DFT results

Compound	Case	Functional	Remark	Result
V_O in amorphous Ga-Zn-O (Ga:Zn = 1:5 at. ratio)	150-atom cell, configuration 1	HSE06 + transition-state theory with r²SCAN prefactors	a learned potential made the glass; not checked against measurements	log10 of the Arrhenius prefactor of the diffusivity in cm²/s for charge +2 between 100 and 400 °C -1.4
H_i defect in amorphous Ga-Zn oxide, cation ratio Ga:Zn = 1:2	156-atom cell, configuration 1	r²SCAN + transition-state theory	a learned potential made the glass; the activation energy is too high, to judge by measurements	log10 of the Arrhenius prefactor of the diffusivity in cm²/s for charge +1 between 100 and 400 °C -1.6
missing oxygen atom in amorphous In-Ga-Zn oxide with In, Ga and Zn in the atomic ratio 2:1:2	161-atom cell, configuration 7	r²SCAN + transition-state theory	a learned potential made the glass; not checked against measurements	log10 of the Arrhenius prefactor of the diffusivity in cm²/s for charge +2 between 100 and 400 °C -0.7
H_i defect in amorphous In-Ga oxide, cation ratio In:Ga = 1:1	180-atom cell, configuration 3	HISS + transition-state theory with r²SCAN prefactors	a learned potential made the glass; the activation energy is too high, to judge by measurements	log10 of the Arrhenius prefactor of the diffusivity in cm²/s for charge +1 between 100 and 400 °C -0.8
interstitial hydrogen in amorphous indium gallium zinc oxide (In:Ga:Zn = 1:3:2)	168-atom cell, configuration 5	HSE06 + transition-state theory with r²SCAN prefactors	a learned potential made the glass; the activation energy is too high, to judge by measurements	log10 of the Arrhenius prefactor of the diffusivity in cm²/s for charge +1 between 100 and 400 °C -1.0
H_i defect in amorphous In-Zn oxide, cation ratio In:Zn = 1:3	153-atom cell, configuration 7	HSE06 (relaxed in HSE06) + transition-state theory with r²SCAN prefactors	a learned potential made the glass; the activation energy is too high, to judge by measurements	log10 of the Arrhenius prefactor of the diffusivity in cm²/s for charge +1 between 100 and 400 °C -0.8